Calculated properties

According to DFT (r2SCAN), a Va_Co× center in BaCo2P2O8 in R-3, No. 148 (relative to the pure elements, supercell of 52 atoms) has a formation energy of 0.28 eV.

At the hybrid DFT (HSE06) level, a neutral Rh vacancy in V6RhPd in Pm-3 (32-atom cell, from the pure elements) (remark: doubtful: it includes the strain energy of another functional's geometry) shows a formation energy of 5.22 eV.

According to DFT (r2SCAN), a Va_Ti× center in HfTi2AlN in Cmcm, No. 63 (relative to the pure elements, supercell of 30 atoms) has a formation energy of 3.51 eV.

At the hybrid DFT (HSE06) level, a Va_Sr× center in Cs2SrCdCl6 in Fm-3m, No. 225 (relative to the pure elements, supercell of 40 atoms) (remark: doubtful: it includes the strain energy of another functional's geometry) shows a formation energy of 10.72 eV.

According to PET-OMat-S (machine-learned potential), a Fe_Ru× center in VRuFePt in Pmmm, No. 47 (relative to the pure elements, supercell of 32 atoms) has a formation energy of 0.09 eV.

According to DFT (PBEsol), a Mn_i× center in MnAu4Al2 in I4/mmm, No. 139 (relative to the pure elements, supercell of 28 atoms) has a formation energy of 0.08 eV.

According to DFT (r2SCAN), a Co_Ir× center (next to 8 Ir and 5 Si) in Ir3CoSi2 in Pmc21, No. 26 (relative to the pure elements, supercell of 24 atoms) has a formation energy of 0.11 eV.

At the BEEF-vdW level, a Va_Te× center (site 3 of 4) in NbW3Se4Te4 in P3m1, No. 156 (relative to the pure elements, supercell of 36 atoms) (remark: doubtful: it includes the strain energy of another functional's geometry) shows a formation energy of 1.57 eV.

According to r2SCAN+SOC, a neutral Au-on-Pd antisite (site 1 of 3) in Pd5AuIn6 in P2/m (24-atom cell, from the pure elements) (remark: doubtful: it includes the strain energy of another functional's geometry) has a formation energy of 1.01 eV.

According to DFT (r2SCAN), a Va_Al× center (site 1 of 3) in ScGa4Al3N8 in Cm, No. 8 (relative to the pure elements, supercell of 32 atoms) (remark: doubtful: the cell, or its vacuum, may be too small for this result) has a formation energy of 8.82 eV.

According to DFT (PBEsol), a neutral B vacancy (next to 2 N and 2 P) in B5N4P in Imm2 (70-atom cell, from the pure elements) (remark: doubtful: the cell isn't fully relaxed) has a formation energy of -0.86 eV.

According to GAM, a Va_Sb× center (site 1 of 2) in Ca8Sb5P in I-4, No. 82 (relative to the pure elements, supercell of 28 atoms) (remark: doubtful: it includes the strain energy of another functional's geometry) has a formation energy of 0.71 eV.

According to SOGGA, a neutral Rh vacancy in RhSi2 in Cmce (48-atom cell, Si-rich) (remark: doubtful: it includes the strain energy of another functional's geometry) has a formation energy of 1.19 eV.

According to DFT (PBEsol), a Va_Cd× center in CuCdAlS3 in Cm, No. 8 (relative to the pure elements, supercell of 36 atoms) has a formation energy of 2.05 eV.

At the DFT-LDA level, a neutral Cu interstitial in Si15C in Cmm2 (32-atom cell, Si-rich) (remark: doubtful: it includes the strain energy of another functional's geometry) shows a formation energy of 1.04 eV.

At the rVV10 level, a Sb_i× center in Ge2SbSe3 in P-1, No. 2 (relative to the pure elements, supercell of 36 atoms) shows a formation energy of 0.86 eV.

At the hybrid DFT (HSE06) level, a neutral S vacancy (site 3 of 3) in Y8P3S4 in C2/m (30-atom cell, from the pure elements) (remark: doubtful: it includes the strain energy of another functional's geometry) shows a formation energy of 4.80 eV.

According to mBEEF, an Au_Zn× center (site 1 of 3) in La2AuZn4Al3 in P-4m2, No. 115 (relative to the pure elements, supercell of 30 atoms) (remark: doubtful: it includes the strain energy of another functional's geometry) has a formation energy of -1.04 eV.

At the hybrid DFT (HSE06) level, an Al_As× center (site 1 of 3) in Ga2Al5P4As3 in R3m, No. 160 (relative to the pure elements, supercell of 42 atoms) (remark: doubtful: it includes the strain energy of another functional's geometry) shows a formation energy of 4.01 eV.

According to hybrid DFT (HSE06), a Va_Ca× center in Ca2Cu3ZnGe4 in P-4m2, No. 115 (relative to the pure elements, supercell of 30 atoms) (remark: doubtful: it includes the strain energy of another functional's geometry) has a formation energy of 3.59 eV.

At the hybrid DFT (HSE06) level, a H_i× center in Pt3Ag5 in R-3m, No. 166 (32-atom simulation cell, Pt-rich chemical potentials) (remark: doubtful: it includes the strain energy of another functional's geometry) shows a formation energy of -0.18 eV.

According to DFT (r2SCAN), a neutral B interstitial in PtAgBi2O6 in R3 (30-atom cell, from the pure elements) has a formation energy of -4.75 eV.

At the DFT (r2SCAN) level, a Si_Ti× center in TiSi4C5 in Imm2, No. 44 (relative to the pure elements, supercell of 50 atoms) shows a formation energy of -0.52 eV.

According to r2SCAN+D3(BJ)-ATM, a Va_Sb× center (4-fold site) in RbMg4Sb3 in R-3m, No. 166 (relative to the pure elements, supercell of 32 atoms) has a formation energy of 3.25 eV.

At the r2SCAN+D3(BJ) level, a Va_Au× center (next to 6 Ag and 6 Au) in Au5Ag6Ga in C2/m, No. 12 (relative to the pure elements, supercell of 36 atoms) shows a formation energy of 0.97 eV.

According to DFT-LDA, a Va_Ni× center in NiAg2Cu5 in Pmmm, No. 47 (relative to the pure elements, supercell of 32 atoms) (remark: doubtful: it includes the strain energy of another functional's geometry) has a formation energy of 1.33 eV.

According to DFT (PBEsol), a Va_Sn× center (site 2 of 3) in Sn3SbBi3 in P-1, No. 2 (relative to the pure elements, supercell of 28 atoms) has a formation energy of 0.65 eV.

At the MACE-MPA-0 (machine-learned potential) level, a C_i× center in ZrNiSi in Imm2, No. 44 (relative to the pure elements, supercell of 24 atoms) shows a formation energy of 0.77 eV.

According to r2SCAN+SOC, a neutral Cu vacancy in CuZnBi in F-43m (24-atom cell, from the pure elements) (remark: doubtful) has a formation energy of -0.24 eV.

At the r2SCAN+SOC level, a Va_Ta× center (next to 2 Ta and 6 W) in Ta3W3Mo in R3m, No. 160 (relative to the pure elements, supercell of 28 atoms) shows a formation energy of 4.00 eV.

At the PET-MAD-S 1.6 (machine-learned potential) level, a Va_Te× center (site 1 of 2) in Pb7Se4Te3 in Immm, No. 71 (relative to the pure elements, supercell of 28 atoms) shows a formation energy of 2.32 eV.

According to MS-PBEl, a Va_S× center (site 5 of 5) in Nb2W2S5Se3 in Cm, No. 8 (relative to the pure elements, supercell of 24 atoms) (remark: doubtful: it includes the strain energy of another functional's geometry) has a formation energy of 2.04 eV.